PET-OMAD-S (machine-learned potential) gives Ba<sub>6</sub>Se<sub>4</sub>S in C2/m, no. 12 a transverse speed of sound in a polycrystal of 2.047 km/s and an elastic Debye temperature of 202.8 K. MACE-MPA-0 (machine-learned potential) predicts that Ca<sub>2</sub>Pd<sub>3</sub>RhGe<sub>2</sub>P<sub>2</sub> in C2, no. 5 has a transverse speed of sound in a polycrystal of 2.199 km/s and an elastic Debye temperature of 281.6 K. PBEsol predicts that Ga<sub>3</sub>BP<sub>4</sub> in Pmm2, no. 25 has a transverse speed of sound in a polycrystal of 4.013 km/s and an elastic Debye temperature of 508.1 K. r²SCAN predicts that Ca<sub>6</sub>HfSe<sub>6</sub>S<sub>2</sub> in I4/mmm, no. 139 has a transverse speed of sound in a polycrystal of 2.862 km/s and an elastic Debye temperature of 316.2 K. SevenNet-0 (machine-learned potential) predicts that Sc2Zr2Se3S3 in Pm has a transverse speed of sound in a polycrystal of 2.380 km/s and an elastic Debye temperature of 272.6 K. PET-OMAD-S (machine-learned potential) gives Zr<sub>8</sub>N<sub>8</sub>TeSe<sub>3</sub> in Imm2, no. 44 a transverse speed of sound in a polycrystal of 3.378 km/s and an elastic Debye temperature of 451.7 K. MACE-MPA-0 (machine-learned potential) gives Ba<sub>3</sub>EuTi<sub>4</sub>O<sub>10</sub> in I4/mmm, no. 139 a transverse speed of sound in a polycrystal of 3.188 km/s and an elastic Debye temperature of 431.4 K. PET-OMat-S (machine-learned potential) gives Rb<sub>3</sub>K<sub>3</sub>Cd<sub>6</sub>As<sub>4</sub>P<sub>2</sub> in C2/m, no. 12 a transverse speed of sound in a polycrystal of 2.008 km/s and an elastic Debye temperature of 209.1 K. MACE-MPA-0+D3(BJ) (machine-learned potential) predicts that Sr<sub>4</sub>MgZnSb<sub>3</sub>As in Cm, no. 8 has a transverse speed of sound in a polycrystal of 1.987 km/s and an elastic Debye temperature of 211.0 K. MACE-MPA-0+D3(BJ) (machine-learned potential) predicts that RbCdInI<sub>4</sub>Br<sub>2</sub> in C2, no. 5 has a transverse speed of sound in a polycrystal of 0.958 km/s and an elastic Debye temperature of 93.57 K. PET-MAD-S 1.6 (machine-learned potential) gives Mg4AgAu5InHg in P2/m a transverse speed of sound in a polycrystal of 1.337 km/s and an elastic Debye temperature of 170.3 K. SevenNet-0 (machine-learned potential) gives La<sub>2</sub>CuNiRu<sub>2</sub>Ge<sub>4</sub> in C222, no. 21 a transverse speed of sound in a polycrystal of 1.801 km/s and an elastic Debye temperature of 228.4 K. r²SCAN gives LaYCu<sub>2</sub>S<sub>2</sub>Te<sub>2</sub> in Pc, no. 7 a transverse speed of sound in a polycrystal of 2.273 km/s and an elastic Debye temperature of 266.4 K. EAM (force field) predicts that TaTi<sub>3</sub>Mo<sub>2</sub>Pt<sub>2</sub> in I4mm, no. 107 has a transverse speed of sound in a polycrystal of 2.300 km/s and an elastic Debye temperature of 301.9 K. PBEsol gives CoPtNi2Al4 in P4mm a transverse speed of sound in a polycrystal of 2.862 km/s and an elastic Debye temperature of 414.8 K. MACE-MPA-0 (machine-learned potential) gives Li<sub>9</sub>Si<sub>2</sub>Ge in Immm, no. 71 a transverse speed of sound in a polycrystal of 3.277 km/s and an elastic Debye temperature of 438.9 K. SevenNet-0 (machine-learned potential) predicts that Ti<sub>4</sub>Au<sub>4</sub>AlIn<sub>3</sub> in Imm2, no. 44 has a transverse speed of sound in a polycrystal of 1.506 km/s and an elastic Debye temperature of 193.9 K. PBEsol gives Mo<sub>6</sub>NiRh in Pm-3, no. 200 a transverse speed of sound in a polycrystal of 3.164 km/s and an elastic Debye temperature of 432.9 K. r²SCAN gives BaSrPt<sub>2</sub>Al<sub>3</sub> in Cm, no. 8 a transverse speed of sound in a polycrystal of 2.187 km/s and an elastic Debye temperature of 254.8 K. MACE-MPA-0 (machine-learned potential) gives MgCd<sub>3</sub>Sc<sub>6</sub>Ag<sub>2</sub> in I4mm, no. 107 a transverse speed of sound in a polycrystal of 2.410 km/s and an elastic Debye temperature of 286.7 K. SevenNet-0 (machine-learned potential) predicts that Ga2Al2Mn3YO12 in C2/m (remark: not the ground state) has a transverse speed of sound in a polycrystal of 4.223 km/s and an elastic Debye temperature of 651.1 K. MACE-MPA-0 (machine-learned potential) gives Yb<sub>3</sub>AgHg<sub>2</sub>Ge<sub>3</sub> in Amm2, no. 38 a transverse speed of sound in a polycrystal of 1.545 km/s and an elastic Debye temperature of 182.4 K. PBEsol gives NaAgZnSnS4 in I-4 a transverse speed of sound in a polycrystal of 1.933 km/s and an elastic Debye temperature of 227.4 K. PET-OMat-S+D3(BJ) (machine-learned potential) predicts that Ba<sub>4</sub>SnGeBi<sub>4</sub> in Cm, no. 8 has a transverse speed of sound in a polycrystal of 1.326 km/s and an elastic Debye temperature of 132.0 K. MACE-MPA-0 (machine-learned potential) gives ScMo<sub>2</sub>Al<sub>2</sub>In<sub>2</sub> in Imm2, no. 44 a transverse speed of sound in a polycrystal of 2.839 km/s and an elastic Debye temperature of 357.5 K. r²SCAN predicts that BaGaAlSeS<sub>3</sub> in Aem2, no. 39 has a transverse speed of sound in a polycrystal of 2.291 km/s and an elastic Debye temperature of 253.4 K. PET-OMat-S+D3(BJ) (machine-learned potential) predicts that Ga<sub>2</sub>TeSe<sub>2</sub> in P1, no. 1 has a transverse speed of sound in a polycrystal of 2.005 km/s and an elastic Debye temperature of 221.3 K. r²SCAN gives Ca<sub>2</sub>Nb<sub>4</sub>Ir<sub>3</sub>Pt in Amm2, no. 38 a transverse speed of sound in a polycrystal of 2.350 km/s and an elastic Debye temperature of 285.7 K. PBEsol gives TlGaO<sub>2</sub> in Ima2, no. 46 a transverse speed of sound in a polycrystal of 1.743 km/s and an elastic Debye temperature of 233.9 K. PET-OMat-S (machine-learned potential) predicts that Ba<sub>2</sub>Zn<sub>3</sub>HgAl<sub>2</sub>Ge<sub>2</sub> in C2, no. 5 has a transverse speed of sound in a polycrystal of 2.145 km/s and an elastic Debye temperature of 247.8 K. MACE-MPA-0 (machine-learned potential) predicts that Zn<sub>3</sub>Si<sub>2</sub>GeP<sub>6</sub> in C2, no. 5 has a transverse speed of sound in a polycrystal of 3.265 km/s and an elastic Debye temperature of 400.3 K. PET-OMat-S (machine-learned potential) gives Pt4Ni3PdAu4Ga4 in I4mm a transverse speed of sound in a polycrystal of 1.646 km/s and an elastic Debye temperature of 224.9 K.